First-principles data

F on O's site in amorphous InGaZnO4 of low density (5.24 g/cm³), at an O site originally bonded to Ga at 1.86 Å, Ga at 1.88 Å, Zn at 2.04 Å / HSE06 (relaxed in HSE06) (remark: a learned potential made the glass; not checked against measurements; one site in one model) / O-vacancy filling reaction energy vs. ½F2 (q_empty = 0, q_filled = +1, EF at CBM, favorable below zero): -4.69 eV / O-vacancy filling reaction energy vs. ½F2 (q_empty = +2, q_filled = +1, EF at CBM, favorable below zero): -4.31 eV
nickel monoaluminide in Pm-3m, unsupported 1.21-nm-thick nanosheet with (110) faces, made, 6 atomic layers thick, top surface covered by an ordered fluorine overlayer at 8.6 atoms nm⁻², T = 300 K, current ∥ [001] / r2SCAN meta-GGA (remark: not checked against measurements) / conductance per unit width in the ballistic limit: 13.7 G₀/nm / area-normalized ballistic conductance: 0.875 ×10¹⁵ S/m² / Sharvin conductance per unit area relative to the bulk value: 0.886 / electrical conductivity normalized to the bulk value for the same constant relaxation time: 0.568 / ballistic conductance relative to the clean film along the same crystal direction: 0.878
clean (110) surface of tungsten, reaction SiMe3(NHSiMe3) → C6H18NSi2* + H* (by C-H scission; SiMe3(NHSiMe3) = hexamethyldisilazane), at a gas pressure of 10 Pa, in a 1.13 nm² simulation cell / transition-state theory on optB88-vdW//r2SCAN+rVV10 (remark: r2SCAN+rVV10 missed its lab check on sticking probabilities; assumes that the H is carried off) / log10 of net reaction events per site per second at 150 °C, disregarding competing reactions: 2.9 / log10 of net reaction events per site per second at 250 °C, disregarding competing reactions: 1.8 / log10 of net reaction events per site per second at 350 °C, disregarding competing reactions: 1.0 / log10 of net reaction events per site per second at 450 °C, disregarding competing reactions: 0.5
initially clean Ni(111) after adsorption of 6.4 Cl atoms per nm², reaction Cl(g) → Cl(surface), simulation cell with a 0.62 nm² cross-section parallel to the surface / r2SCAN+rVV10 (remark: this method missed its lab check) / mean reaction energy between zero coverage and this coverage: -3.87 eV
amorphous gallium zinc oxide with an atomic Ga:Zn ratio of 1:1, Zn atom (bonded to 5 O; 3.05 Å from the defect) at an O vacancy holding one H (charge -1; as H on metal; the missing O was bonded to 2 Ga and 2 Zn; nearest metals Zn at 1.9 Å, Ga at 2.1 Å, Ga at 2.1 Å, Zn at 2.2 Å and Zn at 3.2 Å) / HSE06 on r2SCAN geometries (remark: such values missed their lab check; a learned potential made the glass; metals trap two of the electrons, and in HSE06 such forms are almost never as stable as charge +1) / ⁶⁷Zn quadrupole coupling constant (C_Q): -16.5 MHz
reaction PbOCl2(g) + e⁻ → PbCl2(g) + O⁻(g) / PBE0-D3(BJ)//ωB97X-D3(BJ) (remark: not checked against measurements) / reaction threshold energy from thermochemistry at 0 K: -0.53 eV
HI* + * → H* + I* on Si-terminated tetragonal MoSi2(112), with * a surface site / rev-vdW-DF2 / r(I···H) of the scissile bond in the transition structure: 1.81 Å / absolute value of the transition-state imaginary frequency, frozen slab: 81 cm-1 / q_Bader(ads) at the TS: -0.18 e / zero-point energy contribution to the forward activation barrier: -0.06 eV
gas-phase dissociative ionization e⁻ + Ni(dmap) → Ni + dmap⁺ (rearranged) + 2 e⁻, dmap: 1-dimethylamino-2-propoxo / r2SCAN-D4//ωB97X-D3(BJ) (remark: not checked against measurements; the double hybrid and the other functionals disagree; an electronic state is unsure) / reaction threshold energy from thermochemistry at 0 K: 8.70 eV